At the derived from a search for surface states (r²SCAN) level, CuPtSbS₃ (space group P2₁2₁2₁, no. 19) shows a share of the crystal's semilocal gap that the face keeps of 100 %.
According to derived from a search for surface states (r²SCAN+rVV10), sulvanite-type Cu₃VTe₄ (space group P-43m, no. 215) has a share of the crystal's semilocal gap that the face keeps of 79 %.
According to derived from a search for surface states (r²SCAN), zinc-blende GaN has a share of the crystal's semilocal gap that the face keeps of 90 %.
According to derived from a search for surface states (r²SCAN+rVV10), InSiSe₃ (space group P-31m, no. 162) has a share of the crystal's semilocal gap that the face keeps of 100 %.
According to derived from a search for surface states (r²SCAN), AlGeTe3 (space group P-31m) has a share of the crystal's semilocal gap that the face keeps of 100 %.
According to derived from a search for surface states (r²SCAN), BaCuSeF (space group P4/nmm, no. 129) (remark: may differ on a face or cut of like energy) has a share of the crystal's semilocal gap that the face keeps of 87 %.
According to derived from a search for surface states (r²SCAN), AgZn₂AlS₄ (silver zinc aluminum sulfide) (space group I-42m, no. 121) (remark: may differ on a face or cut of like energy) has a share of the crystal's semilocal gap that the face keeps of 90 %.
At the derived from a search for surface states (r²SCAN+rVV10) level, CdZn₂Te₂S (space group Cmc2₁, no. 36) (remark: may differ on a face or cut of like energy) shows a share of the crystal's semilocal gap that the face keeps of 100 %.
According to derived from a search for surface states (r²SCAN), B₄C (space group Cm, no. 8) (remark: may differ on a face or cut of like energy) has a share of the crystal's semilocal gap that the face keeps of 0.00 %.
According to derived from a search for surface states (r²SCAN), MgSn₂O₅ (magnesium tin oxide) (space group Cmcm, no. 63) has a share of the crystal's semilocal gap that the face keeps of 98 %.
According to derived from a search for surface states (r²SCAN), MgZrN2 (space group I41/amd) (remark: may differ on a face or cut of like energy) has a share of the crystal's semilocal gap that the face keeps of 63 %.
According to derived from a search for surface states (r²SCAN), MgCd2O3 (space group Cmc21) (remark: may differ on a face or cut of like energy) has a share of the crystal's semilocal gap that the face keeps of 90 %.
At the derived from a search for surface states (r²SCAN) level, CaCN2 (space group R-3m) shows a share of the crystal's semilocal gap that the face keeps of 96 %.
At the derived from a search for surface states (r²SCAN) level, Ti₂SnO₆ (titanium tin oxide) (space group P-31m, no. 162) (remark: may differ on a face or cut of like energy) shows a share of the crystal's semilocal gap that the face keeps of 100 %.
At the derived from a search for surface states (r²SCAN) level, La₂GaN₃ (lanthanum gallium nitride) (space group C2/c, no. 15) (remark: may differ on a face or cut of like energy) shows a share of the crystal's semilocal gap that the face keeps of 48 %.
At the derived from a search for surface states (r²SCAN+rVV10) level, chalcopyrite ZnSiAs2 (space group I-42d) (remark: may differ on a face or cut of like energy) shows a share of the crystal's semilocal gap that the face keeps of 48 %.
According to derived from a search for surface states (r²SCAN+rVV10), InGaSe₃ (indium gallium selenide) (space group P6₁, no. 169) (remark: may differ on a face or cut of like energy) has a share of the crystal's semilocal gap that the face keeps of 91 %.
At the derived from a search for surface states (r²SCAN) level, monoclinic SrCrO₄ (remark: may differ on a face or cut of like energy) shows a share of the crystal's semilocal gap that the face keeps of 95 %.
At the derived from a search for surface states (r²SCAN) level, the Th-Pt-Sn compound ThPtSn (space group F-43m, no. 216) (remark: may differ on a face or cut of like energy) shows a share of the crystal's semilocal gap that the face keeps of 18 %.
According to derived from a search for surface states (r²SCAN+rVV10), Mg₂GaSbN₄ (space group Pmn2₁, no. 31) (remark: may differ on a face or cut of like energy) has a share of the crystal's semilocal gap that the face keeps of 94 %.
According to derived from a search for surface states (r²SCAN+rVV10), chalcopyrite MgSiP₂ (remark: may differ on a face or cut of like energy) has a share of the crystal's semilocal gap that the face keeps of 90 %.
According to derived from a search for surface states (r²SCAN), Ga(IO₃)₃ (space group P6₃, no. 173) has a share of the crystal's semilocal gap that the face keeps of 82 %.
According to derived from a search for surface states (r²SCAN), 2H-GaAs (remark: may differ on a face or cut of like energy) has a share of the crystal's semilocal gap that the face keeps of 100 %.
At the derived from a search for surface states (r²SCAN+rVV10) level, InAlSb₂ (indium aluminum antimonide) (space group P-4m2, no. 115) (remark: may differ on a face or cut of like energy) shows a share of the crystal's semilocal gap that the face keeps of 77 %.